{"compound": "β-NaFeO2-type magnesium tin nitride", "system": "(100) facet", "method": "r2SCAN meta-GGA", "surface energy per unit area [J/m²]": 1.78}
{"compound": "Nd₂Fe₁₅Co₂", "space_group": "R3̄m, #166", "system": "(101̄1) facet", "method": "r2SCAN meta-GGA", "surface energy per unit area [J/m²]": 1.75}
{"compound": "Y3Ag", "space_group": "Pnma", "system": "(210) surface", "method": "r2SCAN meta-GGA", "surface energy per unit area [J/m²]": 1.16}
{"compound": "Fe5Co4Ge", "space_group": "R-3m", "system": "(10-17) surface", "method": "r2SCAN meta-GGA", "surface energy per unit area [J/m²]": 2.48}
{"compound": "TlSe-type InGaSe2", "space_group": "I4/mcm", "system": "(110) surface", "method": "r2SCAN+rVV10", "surface energy per unit area [J/m²]": 0.26}
{"compound": "Ba6ZrO8", "space_group": "Fm-3m", "system": "(511) surface", "method": "r2SCAN meta-GGA", "surface energy per unit area [J/m²]": 0.64}
{"compound": "La₂RuN₃", "space_group": "Immm, #71", "system": "(101) facet", "method": "r2SCAN meta-GGA", "surface energy per unit area [J/m²]": 1.32}
{"compound": "MgZn2-type ScTc₂", "system": "(101̄3) facet", "method": "r2SCAN meta-GGA", "surface energy per unit area [J/m²]": 2.37}
{"compound": "Sr2Al3Si", "space_group": "Pmm2", "system": "(110) surface", "method": "r2SCAN meta-GGA", "surface energy per unit area [J/m²]": 0.91}
{"compound": "HfZn₃Ga₃", "space_group": "P4/mmm, #123", "system": "(001) facet", "method": "r2SCAN meta-GGA", "surface energy per unit area [J/m²]": 0.83}
{"compound": "ordered GaSb₀.₅P₀.₅", "space_group": "I4̄2d, #122", "system": "(211) facet", "method": "r2SCAN+rVV10", "surface energy per unit area [J/m²]": 0.89}
{"compound": "GeI₃", "space_group": "R3̄, #148", "system": "(21̄1̄6) facet", "method": "r2SCAN+rVV10", "surface energy per unit area [J/m²]": 0.13}
{"compound": "TcNi", "space_group": "P4/mmm, #123", "system": "(100) facet", "method": "r2SCAN meta-GGA", "surface energy per unit area [J/m²]": 2.74}
{"compound": "SrCaMgP₂", "space_group": "Cmc2₁, #36", "system": "(011) facet", "method": "r2SCAN+rVV10", "surface energy per unit area [J/m²]": 1.00}
{"compound": "Mg3ZnS4", "space_group": "P-43m", "system": "(210) surface", "method": "r2SCAN meta-GGA", "surface energy per unit area [J/m²]": 0.87}
{"compound": "IrB₃", "space_group": "P6₃/mmc, #194", "system": "(101̄1) facet", "method": "r2SCAN meta-GGA", "surface energy per unit area [J/m²]": 1.88}